Simulation summary

## PdSrP (P2_13, cubic)
DFT-r2SCAN results
a: 6.425 Å
mass per unit volume: 5.635 g/cc
nearest-neighbor distance averaged over all atoms: 2.599 Å
min. internuclear distance: 2.345 Å

## Ni4Co3 (I4/mmm, tetragonal)
DFT-r2SCAN results
formation enthalpy: -0.01 eV per atom

## CuCo4Nb (F-43m, cubic), zinc atom occupying a cobalt lattice site, substituted fraction x = 1/16
DFT-HSE06 results
substitutional energy: -0.24 eV

## ordered Mg0.2Hg0.8Se (I-4m2, tetragonal), (1 0 0) surface plane, 8.7 Å thick
DFT-HSE06 results
calculated bandgap energy: 1.52 eV